compound; symmetry; theory; remark; alloy formation enthalpy from the C2/m parent compounds Pb2Ti4O9F2 and Pb2Ti4O9Cl2 [meV/atom]
ClFO9Pb2Ti4; Cm, No. 8; SevenNet-0 (machine-learned potential); doubtful: the cell and its end members may not have kept one structure; 6.104